First-principles data

## Aurivillius-phase SrBi2Ta2O9 (Cmc21, #36), Na_Sr
DD-RSH-CAM results
shortest Na–O bond length, q = +1: 2.46 angstrom
magnitude of the Na displacement from its lattice site for defect charge +1: 0.15 angstrom
shortest Na–O bond length, q = -1: 2.53 angstrom
magnitude of the Na displacement from its lattice site for defect charge -1: 0.08 angstrom

## ferroelectric LiTaO3 (R3c, #161), Na_Ta
hybrid DFT (HSE06) results
remark: this charge state isn't settled
shortest Na–O bond length, q = +2: 2.12 angstrom
magnitude of the Na displacement from its lattice site for defect charge +2: 0.62 angstrom